First-principles data

r²SCAN gives monoclinic Ni₅B₂ (No. 15) a lowest optical phonon frequency at Γ of 105 cm-1 and a maximum phonon frequency ω_max at the Gamma point (no NAC) of 652 cm-1.

r2SCAN+U predicts that monoclinic Fe₄SmLa₃O₁₂ (No. 6) has a lowest optical phonon frequency at Γ of 85 cm-1.